First-principles data

Crystal	Symmetry	Case	Theory	Remark	Principal component of A(¹⁷O) with the smallest absolute value [MHz]	Intermediate-magnitude principal value of the ¹⁷O hyperfine tensor [MHz]	Largest-magnitude principal value of the ¹⁷O hyperfine tensor [MHz]	A_iso^core(¹⁷O) [MHz]
monoclinic zirconium oxide	P2₁/c	yttrium-yttrium pair (Y(Zr)–Y(Zr)), charge -1, spin 1/2, about C1 symmetry, nucleus: O with 3 Zr at 2.06 to 2.17 Å, 2.69 Å from the atom with the most spin	HSE06	this charge is never the stable one	-0.97	-1.43	-39.0	10.7
θ-aluminium oxide	C2/m	magnesium replacing aluminum (Mg(Al)), charge +1, spin 1, on the Al site with 6 O at a mean 1.93 Å, about Cs symmetry, nucleus: O with 3 Al at 1.77 to 1.90 Å, 3.06 Å from the atom with the most spin	HSE06	-	-0.30	0.94	-7.51	2.45
m-hafnium dioxide	-	calcium replacing hafnium (Ca(Hf)), charge -1, spin 1/2, about C1 symmetry, nucleus: O with 3 Hf at 2.04 to 2.16 Å, 2.65 Å from the atom with the most spin	HSE06	this charge is never the stable one	-0.19	-0.68	-38.9	10.8